Calculated properties

zinc monoselenide, Si_Zn, dopant-favourable growth limit, (Δμ_Si, Δμ_Zn) = (0, -0.93) eV with respect to the elements by r²SCAN with HSE06 band edges (remark: not checked against measurements) -> E_f(q = +2, E_F = E_VBM) -1.16 eV, E_f(q = +1, E_F = E_VBM) 0.53 eV, E_f(q = 0, E_F = E_VBM) 2.32 eV, defect formation enthalpy with the Fermi energy at midgap 1.27 eV
YAG (yttrium aluminium garnet), W_Al, 16a site, 6-fold coordinated by O, average neighbour distance 1.92 Å, with elemental reservoirs by HSE (remark: a hybrid suits this metal reservoir poorly; not checked against measurements) -> E_f(q = -1, E_F = E_VBM) 11.77 eV
α-germanium(II) selenide (#62), Ni_i, under the most favourable growth conditions for the dopant, Δμ_Ni = -0.59 eV relative to the elemental phase by r²SCAN+rVV10 with HSE06 band edges (remark: a lower state may be missing; not checked against measurements) -> E_f(q = +2, E_F = E_VBM) 0.72 eV, E_f(q = +1, E_F = E_VBM) 0.88 eV, E_f(q = 0, E_F = E_VBM) 1.32 eV, defect formation enthalpy with the Fermi energy at midgap 1.32 eV
lead zirconate titanate 50/50 (#160), Mo_Zr, Δμ_i = 0 for all elements, relative to the elemental phases by HSE (remark: a hybrid suits this metal reservoir poorly; not checked against measurements) -> E_f(q = -3, E_F = E_VBM) 14.23 eV
AlSb (F-43m), Be on Al's site, in the growth that favours it most, with chemical potentials relative to the elements of 0 eV for Be and -0.48 eV for Al by r²SCAN+rVV10 with HSE06 band edges + a hydrogenic model with r²SCAN's band mass (remark: not checked against measurements) -> E_f(q = 0, E_F = E_VBM) 0.91 eV
hafnium(IV) oxide (#29), Pd_i, under the most favourable growth conditions for the dopant, Δμ_Pd = 0 eV relative to the elemental phase by r²SCAN with HSE06 band edges (remark: a lower state may be missing; not checked against measurements) -> E_f(q = +3, E_F = E_VBM) -0.82 eV, E_f(q = +2, E_F = E_VBM) 0.30 eV, E_f(q = +1, E_F = E_VBM) 2.77 eV, E_f(q = 0, E_F = E_VBM) 5.56 eV, E_f(q = -1, E_F = E_VBM) 10.42 eV, E_f(q = -2, E_F = E_VBM) 14.87 eV
rutile (titanium(IV) oxide), W_Ti, dopant-favourable growth limit, (Δμ_W, Δμ_Ti) = (0, -3.66) eV with respect to the elements by r²SCAN with HSE06 band edges (remark: not checked against measurements) -> E_f(q = +2, E_F = E_VBM) -5.52 eV, E_f(q = 0, E_F = E_VBM) 0.25 eV, defect formation enthalpy with the Fermi energy at midgap -2.14 eV
gallium monoarsenide, Pb_Ga, dopant-favourable growth limit, (Δμ_Pb, Δμ_Ga) = (-0.18, -0.9) eV with respect to the elements by r²SCAN with HSE06 band edges (remark: not checked against measurements) -> E_f(q = +1, E_F = E_VBM) 0.29 eV, E_f(q = 0, E_F = E_VBM) 1.50 eV, E_f(q = -1, E_F = E_VBM) 3.04 eV, defect formation enthalpy with the Fermi energy at midgap 0.97 eV
CuAu-ordered GaAlAs2 (#115), Sn_Al, ordered alloy, at the chemical-potential limit that minimizes the defect formation energy, μ_Sn = -0.14 eV and μ_Al = -1.24 eV referenced to the elements by r²SCAN with HSE06 band edges + a hydrogenic model with r²SCAN's band mass (remark: not converged with the cell's size; not checked against measurements) -> E_f(q = 0, E_F = E_VBM) 1.16 eV
Si2ON2 (Cmc21), interstitial Mo, in the growth that favours it most, with chemical potentials relative to the elements of 0 eV for Mo by r²SCAN with HSE06 band edges (remark: a lower state may be missing; an unsure finite-size correction; not checked against measurements) -> E_f(q = +4, E_F = E_VBM) -0.40 eV, E_f(q = +3, E_F = E_VBM) -1.16 eV, E_f(q = +2, E_F = E_VBM) -0.25 eV, E_f(q = -3, E_F = E_VBM) 21.82 eV, E_f(q = -4, E_F = E_VBM) 28.49 eV
ScAl7N8 (#8), Ta_i, ordered alloy, at the chemical-potential limit that minimizes the defect formation energy, μ_Ta = -0.43 eV referenced to the element by r²SCAN with HSE06 band edges (remark: a lower state may be missing; the host itself is unstable; the chemical potentials are unsure; not checked against measurements) -> E_f(q = +2, E_F = E_VBM) 2.50 eV, E_f(q = +1, E_F = E_VBM) 5.99 eV, E_f(q = 0, E_F = E_VBM) 10.11 eV, E_f(q = -2, E_F = E_VBM) 19.27 eV, E_f(q = -3, E_F = E_VBM) 25.16 eV
3C-SiC (F-43m), Pb on C's site, in the growth that favours it most, with chemical potentials relative to the elements of 0 eV for Pb and -0.59 eV for C by r²SCAN with HSE06 band edges (remark: not converged with the cell's size; the defect may not keep this charge in a larger cell; an unsure finite-size correction; not checked against measurements) -> E_f(q = +5, E_F = E_VBM) 7.33 eV, E_f(q = +4, E_F = E_VBM) 6.74 eV
hexagonal La2O3 (P-3m1), F on O's site, on the 1a site with 6 La + 6 O neighbours at a mean 2.94 Å, with the pure elements as reservoirs by HSE (remark: not checked against measurements) -> E_f(q = 0, E_F = E_VBM) 0.60 eV
indium monoarsenide, Se_As, dopant-favourable growth limit, (Δμ_Se, Δμ_As) = (-1.31, -0.72) eV with respect to the elements by r²SCAN+rVV10 with HSE06 band edges + a hydrogenic model with r²SCAN's band mass (remark: not checked against measurements) -> E_f(q = 0, E_F = E_VBM) -0.09 eV
1T-hafnium(IV) sulfide (#164), O_i, under the most favourable growth conditions for the dopant, Δμ_O = -3.31 eV relative to the elemental phase by r²SCAN+rVV10 with HSE06 band edges (remark: a lower state may be missing; not checked against measurements) -> E_f(q = 0, E_F = E_VBM) 2.27 eV, E_f(q = -2, E_F = E_VBM) 4.97 eV, defect formation enthalpy with the Fermi energy at midgap 2.27 eV
zinc-blende GeSi (#216), P_i, under the most favourable growth conditions for the dopant, Δμ_P = -0.36 eV relative to the elemental phase by r²SCAN with HSE06 band edges (remark: a lower state may be missing; not checked against measurements) -> E_f(q = +1, E_F = E_VBM) 3.43 eV, E_f(q = 0, E_F = E_VBM) 3.91 eV, E_f(q = -1, E_F = E_VBM) 4.57 eV, defect formation enthalpy with the Fermi energy at midgap 3.91 eV